DFT results

Calculations on InCdTlCl6 (No. 149) with HSE06 yield a calculated energy gap of 4.41 eV.
Calculations on Al3Ga2P3Sb2 (No. 160) with TASK yield a calculated energy gap of 0.57 eV.
With HISS, we obtain for Au4RbKCs2Se4 (No. 44) (uniaxial [100] strain of -1%) a calculated energy gap of 2.85 eV.
Calculations on AgInSn (P42/mmc) with HSE06 yield a calculated energy gap of 0.00 eV.